r2SCAN predicts that cubic Laves phase Fe$_2$Yb (No. 227) has a cell volume per atom of 16.6 Å^3/atom.

r2SCAN+U predicts that Co$_2$La$_3$O$_{12}$SrTi$_2$ (No. 21) has a cell volume per atom of 12.1 Å^3/atom.

r2SCAN + spin-orbit coupling gives Cs$_2$S$_4$W (No. 62) a r2SCAN+SOC band gap of 2.41 eV.

r2SCAN gives Fe$_3$Mo$_4$ (No. 191) a volume-normalised absorption cross-section of a small spherical particle in water over 400–700 nm of 10 μm²/μm³ and a volume-normalised absorption cross-section of a small spherical particle in water over 700–1350 nm of 2.8 μm²/μm³.

r2SCAN predicts that BiI$_5$K$_2$O$_{15}$ (No. 39) has a 5p orbital population per I atom (occupied states) of 2.2, a centre of gravity of the occupied I 5p states with respect to the top of the valence band of -5.04 eV, a 2p orbital population per O atom (occupied states) of 5.0 and a centre of gravity of the occupied O 2p states with respect to the top of the valence band of -2.32 eV.

r2SCAN+rVV10 predicts that CdC$_2$O$_4$·3H$_2$O (No. 2) has a G of 12.8 GPa, a Young's modulus E of 33.9 GPa, a Poisson ratio (ν) of 0.32, a ρ$_{calc}$ of 2.83 g/cm³, a hydrostatic bulk modulus of 28.8 GPa and an A^U of 2.2.

r2SCAN predicts that Ba$_3$Ga$_2$GeSn (No. 44) has a G of 23.2 GPa, a Young's modulus E of 56.9 GPa, a Poisson ratio (ν) of 0.23, a ρ$_{calc}$ of 5.31 g/cm³, a hydrostatic bulk modulus of 34.8 GPa and an A^U of 0.36.

HSE06 predicts that Li4ErTm3Te8 (R-3m) (remark: 4f levels left out) has a calculated bandgap energy of 1.61 eV.